Q: What does r2SCAN give for rhombohedral Fe6CoPt [R-3m, No. 166]?
A: The iron 3d occupation number per atom is 6.7, the band center ε_3d − E_F of occupied Fe states is -2.76 eV, the cobalt 3d occupation number per atom is 7.8, the band center ε_3d − E_F of occupied Co states is -2.76 eV, the platinum 5d occupation number per atom is 9.0 and the band center ε_5d − E_F of occupied Pt states is -4.50 eV.